{"formula": "Ga2AlPSb2", "sg": "P3m1", "case": "neutral Al vacancy, 24-atom cell, from the pure elements", "xc": "PET-OMat-S (machine-learned potential)", "defect formation enthalpy ΔH_f [eV]": 2.38}
{"formula": "LaLiSb2", "sg": "P4/nmm", "xc": "SevenNet-0 (machine-learned potential)", "shear modulus (VRH average) [GPa]": 21.60, "VRH-averaged elastic modulus E [GPa]": 56.59, "single-crystal elastic constant C11 [GPa]": 93.81, "single-crystal elastic constant C12 [GPa]": 51.08, "single-crystal elastic constant C13 [GPa]": 33.18, "single-crystal elastic constant C33 [GPa]": 53.18}
{"formula": "gallium monoselenide (GaSe)", "case": "Pb-for-Ga substitution (PbGa) in a sheet, in-plane biaxial strain ε = +2%, substitution fraction 1/18", "xc": "hybrid DFT (HSE06)", "remark": "doubtful", "total spin moment m_s of the cell [Bohr magnetons]": 1}
{"formula": "gallium mononitride (GaN)", "xc": "GLLB-SC", "calculated minimum direct band gap [eV]": 2.911, "experiment": "band gap 3.39 eV (2H, 300 K)"}